{"formula": "VNi3Si8", "sg": "Cmmm", "xc": "PET-OMat-S (machine-learned potential)", "wavenumber of the lowest-lying optical phonon at the Brillouin zone centre (negative if imaginary) [cm-1]": -50.73}
{"formula": "Ba3O9TiZr2", "sg": "P4/mmm", "xc": "MACE-MPA-0 (machine-learned potential)", "wavenumber of the lowest-lying optical phonon at the Brillouin zone centre (negative if imaginary) [cm-1]": -316.1}